Relaxed structures from a DFT study of these cases:
- an O vacancy with added 2 H near the interface of monoclinic HfO2(001) on amorphous SiO2
- an O vacancy near the interface of monoclinic HfO2(001) on amorphous SiO2

They can include metastable forms and reference structures, such as a clean host or a free molecule. Learned potentials proposed many of the starting structures, and made any amorphous part.

A periodic cell (H2Hf50O177Si39), relaxed in r2SCAN:
268
Lattice="11.4649 0 0 0.1224 11.5557 0 0 0 26.6217" pbc="T T T"
O 0.527 4.092 0.046
O 10.486 1.848 0.096
O 2.875 8.656 0.082
O 7.935 8.855 0.114
O 3.445 11.332 0.089
O 1.17 6.742 0.203
O 6.136 4.178 0.295
O 2.769 2.307 0.504
O 9.644 5.306 0.538
O 0.582 9.32 0.507
O 7.448 0.273 0.605
O 5.456 7.033 0.744
Hf 5.675 11.421 0.68
Hf 3.546 6.796 0.943
Hf 9.99 9.03 0.976
Hf 0.772 2.247 1.217
Hf 7.745 4.509 1.233
Hf 9.117 0.802 1.393
Hf 4.714 3.207 1.38
Hf 2.4 10.11 1.546
Hf 0.128 5.596 1.582
O 3.601 4.916 1.745
Hf 6.817 8.007 1.679
O 1.183 0.326 1.768
O 8.3 2.704 1.799
O 5.854 9.752 1.892
O 10.627 7.37 2.002
O 5.462 1.459 2.353
O 10.122 10.705 2.392
O 0.906 3.786 2.539
O 7.741 6.181 2.459
O 3.283 8.368 2.558
O 10.804 1.762 2.734
O 8.609 8.683 2.727
O 6.288 4.037 2.817
O 1.668 6.288 2.822
O 3.846 10.979 2.784
O 3.539 2.872 3.226
O 10.323 5.133 3.235
O 8.127 0.569 3.273
O 1.238 9.751 3.269
O 5.877 7.596 3.49
Hf 0.206 0.019 3.649
Hf 7.138 2.31 3.678
Hf 2.613 4.638 3.697
Hf 9.49 6.985 3.714
Hf 4.83 9.369 3.75
Hf 3.968 1.073 4.024
Hf 1.765 7.949 4.126
Hf 8.659 10.319 4.095
Hf 10.852 3.368 4.151
Hf 6.316 5.707 4.171
O 1.929 0.809 4.398
O 8.847 3.048 4.505
O 4.317 5.411 4.469
O 6.649 10.031 4.472
O 11.22 7.573 4.568
O 5.859 1.339 5.022
O 10.539 10.569 5.039
O 1.301 3.655 5.095
O 8.219 5.945 5.116
O 3.638 8.271 5.147
O 11.141 1.485 5.332
O 6.598 3.809 5.38
O 2.056 6.096 5.415
O 8.944 8.404 5.384
O 4.376 10.743 5.364
O 3.587 2.066 5.898
O 1.359 8.983 5.923
O 8.269 11.32 5.919
O 10.489 4.395 5.96
O 5.954 6.618 6.05
Hf 1.583 1.753 6.28
Hf 6.279 10.964 6.313
Hf 8.475 4.066 6.35
Hf 3.921 6.381 6.373
Hf 10.846 8.632 6.35
Hf 9.894 0.432 6.702
Hf 5.312 2.782 6.693
Hf 3.105 9.669 6.744
Hf 0.764 5.077 6.787
Hf 7.697 7.363 6.794
O 2.126 11.459 7.024
O 8.953 2.244 7.136
O 4.362 4.562 7.132
O 6.721 9.138 7.14
O 11.305 6.873 7.247
O 6.193 1.079 7.638
O 10.863 10.293 7.636
O 1.645 3.366 7.704
O 4.001 7.98 7.745
O 8.562 5.665 7.775
O 0.082 1.304 7.941
O 7.009 3.638 7.994
O 2.432 5.93 8.037
O 4.798 10.527 7.968
O 9.332 8.206 8.057
O 8.796 0.078 8.508
O 4.272 2.477 8.517
O 1.992 9.323 8.504
O 11.138 4.709 8.621
O 6.662 7.048 8.699
Hf 7.884 1.864 8.908
Hf 1.068 11.131 8.867
Hf 3.306 4.239 8.977
Hf 5.667 8.793 8.992
Hf 10.215 6.519 9.086
Hf 4.665 0.665 9.241
Hf 0.15 2.898 9.368
Hf 7.101 5.202 9.435
Hf 2.461 7.577 9.436
Hf 9.361 9.854 9.369
O 2.677 0.325 9.61
O 7.33 9.604 9.794
O 9.62 2.427 9.866
O 5.101 4.909 9.851
O 0.52 7.073 9.936
O 6.536 0.794 10.246
O 11.251 10.122 10.184
O 2.011 3.18 10.29
O 4.359 7.719 10.32
H 4.783 10.318 10.307
O 8.953 5.353 10.409
O 0.449 0.989 10.548
O 7.308 3.271 10.533
O 2.834 5.585 10.647
O 9.694 7.884 10.744
O 4.302 1.64 11.047
O 2.126 8.793 11.123
O 8.989 10.968 11.131
O 11.242 3.858 11.258
H 5.808 8.95 11.444
Hf 2.317 1.188 11.526
O 6.717 6.184 11.541
Hf 9.206 3.602 11.588
Hf 4.722 5.897 11.634
Hf 0.137 8.218 11.724
Hf 6.127 2.136 11.794
Hf 7.149 10.324 11.772
Hf 10.77 11.519 11.836
Hf 3.95 9.394 11.868
Hf 1.547 4.57 12.02
O 3.072 11.096 12.24
Hf 8.466 6.983 12.448
O 5.034 3.862 12.464
O 1.474 6.828 12.588
O 7.923 8.84 12.656
O 11.047 9.815 12.7
O 9.663 1.638 12.813
O 2.547 2.882 12.83
O 7.231 0.637 12.905
O 7.618 3.044 13.035
O 4.023 7.65 12.99
O 0.741 0.629 13.149
O 9.376 4.911 13.101
O 5.441 10.554 13.062
O 10.519 7.035 13.217
O 3.299 5.338 13.293
Si 3.996 3.151 13.526
O 4.79 1.627 13.581
Si 2.729 6.837 13.602
Si 8.268 1.688 13.654
O 0.497 4.725 13.677
Si 10.617 5.534 13.967
Si 5.018 0.092 14.231
O 1.626 9.802 14.266
O 8.083 6.822 14.417
Si 0.838 11.257 14.465
O 10.782 10.989 15.023
O 3.894 11.092 15.049
O 3.89 3.494 15.059
O 2.329 7.38 15.076
O 8.21 1.669 15.279
O 6.119 0.258 15.391
Si 1.641 8.78 15.54
O 10.426 5.341 15.567
O 8.981 9.056 15.559
O 1.484 0.377 15.747
Si 8.243 7.613 15.796
O 0.093 8.632 15.966
Si 10.362 9.747 15.995
Si 6.894 1.388 16.236
Si 2.901 11.124 16.31
O 6.013 2.749 16.433
O 6.782 7.83 16.43
Si 4.614 3.586 16.486
O 2.493 9.582 16.678
O 4.784 5.166 16.759
O 9.049 6.864 17.019
Si 10.277 5.822 17.102
O 3.548 2.979 17.527
O 10.239 10.329 17.482
O 3.428 0.327 17.567
O 0.181 6.542 17.582
O 7.21 0.782 17.699
O 4.584 7.711 17.668
Si 6.096 8.316 17.791
Si 4.225 6.145 17.929
O 6.332 9.904 17.855
O 2.649 5.974 18.139
O 10.038 4.665 18.255
Si 3.094 1.696 18.38
O 1.518 1.716 18.704
Si 7.045 11.08 18.711
Si 1.23 6.355 18.788
Si 10.081 10.583 19.055
O 5.022 5.65 19.246
O 6.671 7.71 19.197
O 10.763 0.37 19.44
O 8.484 10.687 19.365
O 1.367 7.715 19.632
O 3.995 1.728 19.703
Si 10.736 4.375 19.723
O 0.682 5.175 19.749
Si 0.403 1.464 19.858
O 10.772 9.375 19.893
O 5.962 11.375 19.871
O 11.035 2.827 20.025
Si 6.17 6.437 20.059
O 7.418 5.469 20.337
Si 0.749 8.919 20.487
O 1.84 10.129 20.453
Si 4.84 0.782 20.693
O 9.824 4.867 20.97
O 1.204 1 21.211
O 5.863 1.711 21.517
O 5.478 6.825 21.484
Si 8.349 5.021 21.58
Si 2.217 11.236 21.593
O 3.823 11.544 21.567
O 5.229 4.194 21.974
O 0.555 8.484 22.041
O 7.76 3.601 22.163
Si 6.257 3.005 22.375
Si 5.036 5.698 22.56
O 8.304 6.193 22.725
O 1.728 10.605 23.027
O 3.541 5.831 23.093
Si 0.748 9.332 23.404
O 6.057 2.487 23.906
O 5.996 5.819 23.859
O 10.777 9.816 23.945
Si 7.382 6.6 24.014
O 10.118 0.704 24.322
O 7.098 8.163 24.27
O 11.236 2.988 24.407
O 1.693 4.703 24.352
O 8.275 10.407 24.492
O 3.525 1.435 24.582
Si 3.208 5.188 24.552
O 1.329 8.398 24.588
O 10.687 5.5 24.756
Si 9.803 10.767 24.796
Si 4.799 2.44 24.898
O 4.122 3.896 24.927
Si 0.321 4.366 25.059
Si 11.086 1.614 25.197
O 8.124 6.024 25.343
Si 7.265 9.419 25.298
O 1.119 1.065 25.659
O 3.447 6.237 25.7
O 5.934 10.208 25.716
Si 9.676 6.219 25.786
Si 2.751 1.098 25.971
O 10.129 7.731 26.003
Si 1.375 8.224 26.189
O 5.207 1.842 26.368
O 9.97 10.773 26.414

A periodic cell (H2Hf50O177Si39), relaxed in r2SCAN:
268
Lattice="11.4649 0 0 0.1224 11.5557 0 0 0 26.6217" pbc="T T T"
O 10.491 1.853 0.097
O 0.529 4.101 0.05
O 2.878 8.665 0.078
O 7.939 8.857 0.115
O 3.452 11.343 0.089
O 1.177 6.748 0.208
O 6.144 4.19 0.303
O 2.772 2.32 0.503
O 9.64 5.316 0.535
O 0.585 9.326 0.505
O 7.451 0.283 0.599
O 5.465 7.049 0.734
Hf 5.681 11.428 0.681
Hf 3.557 6.807 0.936
Hf 9.994 9.036 0.978
Hf 0.774 2.258 1.22
Hf 7.75 4.518 1.246
Hf 9.118 0.81 1.395
Hf 4.72 3.216 1.385
Hf 2.404 10.118 1.544
Hf 0.127 5.606 1.588
Hf 6.82 8.016 1.685
O 1.188 0.336 1.766
O 8.305 2.712 1.806
O 3.612 4.932 1.75
O 5.863 9.764 1.899
O 10.627 7.378 2.008
O 5.465 1.467 2.354
O 10.122 10.713 2.39
O 0.907 3.795 2.543
O 7.742 6.191 2.47
O 3.286 8.375 2.558
O 10.808 1.77 2.736
O 8.61 8.691 2.734
O 6.291 4.045 2.826
O 1.664 6.291 2.832
O 3.848 10.985 2.785
O 3.538 2.88 3.222
O 10.319 5.141 3.237
O 8.125 0.576 3.27
O 1.236 9.757 3.256
O 5.869 7.601 3.488
Hf 0.21 0.027 3.646
Hf 7.144 2.32 3.687
Hf 2.621 4.647 3.701
Hf 9.487 6.996 3.727
Hf 4.831 9.378 3.755
Hf 3.973 1.081 4.025
Hf 1.767 7.96 4.123
Hf 8.659 10.328 4.099
Hf 10.855 3.381 4.156
Hf 6.316 5.719 4.185
O 1.932 0.817 4.399
O 8.852 3.059 4.513
O 4.32 5.41 4.489
O 6.65 10.033 4.482
O 11.222 7.578 4.571
O 5.859 1.355 5.027
O 10.539 10.585 5.034
O 1.308 3.667 5.099
O 8.217 5.958 5.132
O 3.638 8.28 5.159
O 11.146 1.498 5.33
O 6.604 3.823 5.389
O 2.062 6.11 5.426
O 8.95 8.417 5.402
O 4.375 10.752 5.362
O 3.589 2.085 5.892
O 1.354 9.017 5.892
O 8.269 11.351 5.911
O 10.501 4.407 5.967
O 5.95 6.645 6.056
Hf 1.589 1.766 6.277
Hf 6.281 10.97 6.322
Hf 8.481 4.098 6.356
Hf 3.92 6.392 6.395
Hf 10.853 8.636 6.352
Hf 9.894 0.449 6.688
Hf 5.315 2.793 6.697
Hf 3.093 9.678 6.746
Hf 0.783 5.089 6.793
Hf 7.673 7.392 6.839
O 2.127 11.473 7.023
O 8.966 2.266 7.142
O 4.379 4.577 7.154
O 11.313 6.872 7.24
O 6.74 9.177 7.168
O 10.845 10.316 7.627
O 6.21 1.099 7.652
O 1.652 3.375 7.712
O 8.577 5.675 7.796
O 3.99 7.998 7.77
O 0.084 1.314 7.936
O 7.014 3.655 7.997
O 4.797 10.574 7.951
O 2.452 5.954 8.063
O 9.365 8.204 8.073
O 1.893 9.304 8.447
O 8.777 0.085 8.502
O 4.26 2.467 8.508
O 11.149 4.715 8.63
O 6.643 7.038 8.709
Hf 1.059 11.128 8.85
Hf 7.894 1.886 8.882
Hf 3.314 4.254 8.99
Hf 10.253 6.523 9.079
Hf 5.583 8.844 9.053
Hf 4.662 0.668 9.242
Hf 9.361 9.866 9.343
Hf 0.171 2.898 9.363
Hf 7.087 5.227 9.444
Hf 2.549 7.664 9.481
O 2.68 0.315 9.605
O 7.387 9.484 9.798
H 3.862 9.563 9.815
O 9.64 2.431 9.858
O 5.114 4.821 9.898
O 0.531 7.122 9.926
O 11.242 10.118 10.187
O 6.55 0.768 10.263
O 2.021 3.169 10.301
O 4.528 7.55 10.436
O 0.448 0.983 10.538
O 7.343 3.245 10.528
O 8.968 5.375 10.454
O 2.838 5.572 10.666
O 9.665 7.869 10.806
O 4.317 1.665 11.042
O 8.97 10.96 11.118
O 2.09 8.767 11.162
O 11.256 3.858 11.263
Hf 2.316 1.187 11.504
Hf 7.023 10.514 11.534
Hf 9.235 3.569 11.576
O 6.751 6.072 11.556
Hf 4.722 5.875 11.663
Hf 0.15 8.201 11.738
Hf 6.128 2.197 11.796
Hf 3.953 9.416 11.753
Hf 10.763 11.494 11.821
Hf 1.573 4.564 12.041
O 3.124 11.106 12.216
Hf 8.532 6.845 12.318
O 7.556 8.742 12.504
O 5.03 3.806 12.557
O 1.473 6.814 12.609
O 11.003 9.8 12.707
O 9.657 1.626 12.8
O 2.541 2.853 12.838
O 7.205 0.672 12.869
O 7.64 3.067 13.043
O 4.039 7.687 12.979
O 5.505 10.453 13.039
O 0.752 0.61 13.107
O 9.363 4.935 13.088
O 10.533 7.019 13.221
O 3.308 5.362 13.309
H 7.183 8.714 13.396
O 4.759 1.524 13.594
Si 8.261 1.69 13.641
Si 3.985 3.036 13.56
Si 2.756 6.87 13.593
O 0.486 4.69 13.682
Si 10.627 5.524 13.965
Si 5.167 11.541 14.21
O 8.072 6.948 14.318
O 1.621 9.801 14.251
Si 0.872 11.269 14.444
O 10.827 11.028 15.043
O 3.827 3.411 15.08
O 2.339 7.395 15.075
O 3.958 10.934 15.052
O 8.203 1.648 15.264
O 6.155 0.191 15.36
Si 1.627 8.782 15.526
O 8.978 9.113 15.508
O 10.404 5.322 15.557
O 1.581 0.411 15.671
Si 8.264 7.651 15.744
O 11.536 8.625 15.929
Si 10.373 9.771 15.976
Si 6.885 1.344 16.214
Si 2.938 11.098 16.283
O 5.984 2.695 16.4
O 6.801 7.853 16.383
Si 4.593 3.546 16.48
O 4.774 5.132 16.716
O 2.438 9.594 16.689
O 9.072 6.903 16.96
Si 10.28 5.836 17.084
O 3.474 0.324 17.523
O 10.239 10.317 17.475
O 3.55 2.978 17.564
O 0.191 6.544 17.557
O 4.599 7.681 17.619
O 7.199 0.755 17.686
Si 6.105 8.296 17.758
Si 4.231 6.118 17.891
O 6.318 9.885 17.854
O 2.655 5.968 18.121
O 10.022 4.694 18.245
Si 3.101 1.664 18.37
O 1.52 1.649 18.675
Si 7.037 11.058 18.706
Si 1.237 6.354 18.769
Si 10.077 10.567 19.05
O 5.037 5.619 19.201
O 6.686 7.672 19.152
O 10.748 0.357 19.442
O 8.479 10.662 19.353
O 1.372 7.71 19.62
O 3.984 1.689 19.703
Si 10.736 4.375 19.702
O 0.68 5.176 19.726
Si 0.404 1.446 19.837
O 10.773 9.36 19.883
O 5.965 11.357 19.876
O 11.051 2.822 19.97
Si 6.174 6.408 20.026
O 7.424 5.447 20.319
O 1.837 10.125 20.447
Si 0.751 8.91 20.481
Si 4.84 0.761 20.699
O 9.828 4.844 20.96
O 1.205 0.997 21.196
O 5.47 6.806 21.441
O 5.86 1.702 21.513
Si 8.352 5.01 21.569
Si 2.213 11.231 21.589
O 3.823 11.526 21.576
O 5.23 4.187 21.966
O 0.557 8.478 22.036
O 7.76 3.593 22.156
Si 6.257 2.998 22.371
Si 5.038 5.695 22.54
O 8.308 6.193 22.7
O 1.718 10.604 23.021
O 3.546 5.832 23.083
Si 0.742 9.329 23.401
O 6.003 5.834 23.832
O 6.06 2.485 23.902
O 10.769 9.813 23.936
Si 7.393 6.608 23.994
O 10.129 0.706 24.32
O 7.11 8.171 24.259
O 11.242 2.994 24.41
O 1.702 4.705 24.355
Si 3.216 5.194 24.547
O 8.275 10.417 24.493
O 3.529 1.445 24.583
O 1.326 8.399 24.587
O 10.698 5.508 24.757
Si 9.805 10.77 24.794
Si 4.805 2.447 24.899
O 4.137 3.907 24.921
Si 0.328 4.371 25.062
Si 11.091 1.618 25.199
O 8.134 6.029 25.32
Si 7.269 9.422 25.298
O 1.125 1.07 25.659
O 3.454 6.247 25.692
O 5.937 10.208 25.719
Si 9.68 6.225 25.782
Si 2.756 1.109 25.974
O 10.135 7.736 26.004
Si 1.377 8.229 26.189
O 5.213 1.853 26.37
O 9.975 10.775 26.412

A periodic cell (H2Hf50O177Si39, charge +2), relaxed in r2SCAN:
268
Lattice="11.4649 0 0 0.1224 11.5557 0 0 0 26.6217" pbc="T T T"
O 0.522 4.097 0.033
O 10.481 1.856 0.075
O 2.883 8.661 0.08
O 7.934 8.875 0.106
O 3.44 11.335 0.093
O 1.18 6.75 0.207
O 6.105 4.178 0.281
O 2.766 2.308 0.497
O 0.589 9.328 0.494
O 7.446 0.285 0.59
O 9.651 5.309 0.553
Hf 5.678 11.424 0.634
O 5.472 7.024 0.74
Hf 3.559 6.801 0.916
Hf 9.993 9.042 0.947
Hf 0.767 2.259 1.19
Hf 7.724 4.53 1.197
Hf 9.116 0.819 1.363
Hf 4.692 3.207 1.355
Hf 2.399 10.114 1.533
Hf 0.129 5.605 1.561
O 3.588 4.927 1.747
Hf 6.816 8.031 1.657
O 1.181 0.334 1.764
O 8.285 2.725 1.781
O 5.83 9.763 1.88
O 10.633 7.386 1.998
O 5.456 1.475 2.355
O 7.74 6.196 2.448
O 10.119 10.724 2.381
O 0.903 3.797 2.527
O 3.28 8.376 2.564
O 10.801 1.778 2.719
O 8.607 8.701 2.709
O 6.281 4.06 2.802
O 1.652 6.297 2.838
O 3.826 10.983 2.809
O 3.52 2.874 3.215
O 10.324 5.148 3.234
O 8.124 0.588 3.255
O 1.228 9.755 3.263
O 5.88 7.613 3.486
Hf 0.205 0.026 3.618
Hf 7.128 2.322 3.64
Hf 2.612 4.646 3.672
Hf 9.491 6.998 3.676
Hf 4.826 9.377 3.739
Hf 3.966 1.085 4.005
Hf 10.849 3.383 4.118
Hf 6.31 5.721 4.137
Hf 1.766 7.96 4.107
Hf 8.659 10.338 4.055
O 1.925 0.813 4.408
O 8.842 3.061 4.493
O 4.312 5.419 4.471
O 6.645 10.068 4.453
O 11.219 7.588 4.564
O 5.854 1.349 5.023
O 10.533 10.578 5.027
O 1.294 3.663 5.092
O 8.211 5.955 5.106
O 3.635 8.278 5.159
O 11.136 1.502 5.321
O 6.586 3.822 5.371
O 2.054 6.105 5.428
O 8.935 8.413 5.359
O 4.378 10.743 5.396
O 3.582 2.096 5.887
O 1.358 9.007 5.929
O 8.269 11.348 5.899
O 10.487 4.411 5.95
O 5.95 6.631 6.042
Hf 1.584 1.771 6.251
Hf 8.474 4.084 6.308
Hf 10.841 8.65 6.307
Hf 6.288 10.993 6.28
Hf 3.924 6.39 6.351
Hf 9.895 0.465 6.655
Hf 5.302 2.801 6.665
Hf 7.705 7.362 6.743
Hf 3.097 9.672 6.74
Hf 0.765 5.082 6.753
O 2.152 11.481 7.042
O 8.952 2.274 7.132
O 6.713 9.142 7.095
O 4.353 4.583 7.152
O 11.296 6.878 7.234
O 6.184 1.108 7.642
O 10.856 10.326 7.614
O 1.642 3.391 7.713
O 8.57 5.68 7.765
O 3.991 7.974 7.77
O 0.086 1.326 7.935
O 7.001 3.668 7.989
O 9.334 8.229 8.018
O 4.797 10.528 8.044
O 2.409 5.958 8.073
O 8.767 0.114 8.469
O 4.243 2.486 8.505
O 1.986 9.32 8.532
O 11.126 4.726 8.614
O 6.651 7.028 8.687
Hf 1.086 11.161 8.845
Hf 7.882 1.896 8.871
Hf 5.678 8.781 8.898
Hf 3.292 4.262 8.97
Hf 10.211 6.504 9.008
Hf 4.669 0.709 9.232
Hf 9.399 9.916 9.254
Hf 0.159 2.914 9.357
Hf 7.085 5.195 9.421
Hf 2.456 7.582 9.451
O 2.721 0.238 9.667
O 7.339 9.559 9.766
O 9.623 2.439 9.862
O 5.079 4.917 9.891
O 0.462 7.144 9.961
O 11.238 10.206 10.144
O 6.54 0.762 10.26
O 2.016 3.202 10.309
O 8.925 5.4 10.428
O 4.416 7.882 10.404
O 0.48 1.028 10.535
O 7.301 3.263 10.519
H 5.179 10.191 10.621
O 2.813 5.639 10.68
O 9.687 8.057 10.671
O 4.307 1.662 11.036
O 8.982 10.981 11.094
H 8.896 8.395 11.195
O 2.085 8.8 11.184
O 11.23 3.891 11.254
Hf 2.329 1.176 11.525
Hf 9.207 3.607 11.565
Hf 7.158 10.42 11.637
Hf 4.677 5.813 11.711
O 6.66 6.063 11.682
Hf 6.133 2.141 11.797
Hf 0.144 8.204 11.789
Hf 10.776 11.542 11.802
Hf 3.863 9.36 11.929
Hf 1.546 4.547 12.05
O 7.806 8.679 12.321
O 3.137 11.103 12.285
O 4.994 3.805 12.52
O 1.432 6.836 12.676
Hf 8.284 6.783 12.714
O 10.973 9.814 12.663
O 9.666 1.647 12.788
O 7.249 0.631 12.876
O 2.533 2.835 12.85
O 7.609 3.038 13.022
O 3.998 7.636 13.038
O 0.76 0.558 13.095
O 5.537 10.415 13.053
O 9.33 4.863 13.173
O 10.418 6.993 13.195
O 3.26 5.326 13.319
O 4.782 1.509 13.571
Si 8.277 1.69 13.649
Si 3.987 3.014 13.567
O 0.47 4.692 13.687
Si 2.708 6.817 13.669
Si 10.603 5.506 13.997
O 1.618 9.717 14.237
Si 5.198 11.522 14.226
Si 0.875 11.206 14.433
O 7.958 6.807 14.592
O 3.976 10.906 15.042
O 10.828 10.966 15.015
O 3.869 3.415 15.076
O 2.332 7.341 15.147
O 8.219 1.661 15.265
O 6.172 0.212 15.368
O 8.989 9.047 15.547
O 1.59 0.36 15.639
O 10.402 5.381 15.59
Si 1.63 8.747 15.57
Si 8.247 7.648 15.95
O 11.541 8.6 15.963
Si 10.374 9.745 16.003
Si 6.903 1.364 16.235
Si 2.958 11.086 16.283
O 6.007 2.717 16.402
Si 4.611 3.559 16.501
O 6.795 7.869 16.553
O 4.774 5.147 16.735
O 2.459 9.582 16.689
O 9.11 6.906 17.108
Si 10.322 5.83 17.152
O 3.482 0.333 17.504
O 10.25 10.342 17.474
O 3.56 2.971 17.56
O 0.259 6.506 17.577
O 7.214 0.774 17.7
O 4.566 7.697 17.697
Si 4.26 6.114 17.946
Si 6.046 8.358 17.88
O 6.254 9.948 17.883
O 2.697 5.912 18.208
O 10.063 4.675 18.287
Si 3.107 1.661 18.378
O 1.528 1.636 18.68
Si 7.04 11.085 18.734
Si 1.276 6.333 18.823
Si 10.087 10.569 19.059
O 5.127 5.625 19.216
O 6.641 7.782 19.279
O 8.485 10.651 19.342
O 10.755 0.357 19.458
O 1.403 7.715 19.626
O 3.995 1.675 19.703
Si 10.761 4.367 19.758
O 0.695 5.182 19.792
Si 0.418 1.438 19.857
O 10.79 9.351 19.865
O 5.999 11.379 19.923
O 11.075 2.816 20.009
Si 6.199 6.455 20.091
O 7.476 5.532 20.373
Si 0.765 8.91 20.481
O 1.849 10.127 20.455
Si 4.845 0.766 20.724
O 9.85 4.836 21.011
O 1.22 0.993 21.212
O 5.849 1.715 21.542
O 5.46 6.821 21.493
Si 8.375 5.02 21.614
Si 2.225 11.227 21.602
O 3.832 11.525 21.596
O 5.23 4.196 21.97
O 0.554 8.476 22.033
O 7.76 3.6 22.163
Si 6.258 3.012 22.381
Si 5.029 5.691 22.564
O 8.329 6.165 22.786
O 1.723 10.597 23.033
O 3.532 5.825 23.088
Si 0.748 9.321 23.396
O 6.059 2.51 23.919
O 5.985 5.807 23.87
O 10.777 9.798 23.949
Si 7.372 6.578 24.042
O 10.125 0.699 24.3
O 1.669 4.739 24.345
O 7.1 8.147 24.278
O 11.242 2.987 24.388
Si 3.193 5.187 24.542
O 8.274 10.408 24.475
O 3.525 1.423 24.573
O 1.333 8.384 24.581
O 10.652 5.489 24.754
Si 9.804 10.765 24.775
Si 4.789 2.442 24.887
O 4.086 3.885 24.936
Si 0.304 4.37 25.042
Si 11.085 1.614 25.174
Si 7.268 9.418 25.276
O 8.09 6.014 25.401
O 1.115 1.072 25.663
O 3.453 6.236 25.69
O 5.933 10.206 25.696
Si 9.66 6.213 25.794
Si 2.748 1.097 25.96
O 10.119 7.724 26.005
Si 1.384 8.227 26.177
O 5.196 1.837 26.361
O 9.966 10.783 26.401
